Simulation summary

When ScSnSbO6 (Cmmm) (temperature: 300) is calculated with r²SCAN, the lattice thermal conductivity along the most conductive direction at room temperature (BTE, r2SCAN) is 42.57 W m⁻¹ K⁻¹, the direction-averaged phonon thermal conductivity of the isotopically pure crystal at room temperature from the Boltzmann transport equation with r2SCAN is 26.92 W m⁻¹ K⁻¹, the four-phonon contribution to the total scattering rate of heat-carrying phonons at room temperature (BTE, r2SCAN) is 4.0 %, the cutoff MFP giving half of the total lattice thermal conductivity at room temperature by the BTE with the r2SCAN meta-GGA is 56.1 nm, the κph,a (300 K, r2SCAN BTE) is 21.95 W m⁻¹ K⁻¹ and the κL along b at room temperature (r2SCAN, phonon BTE) is 14.61 W m⁻¹ K⁻¹.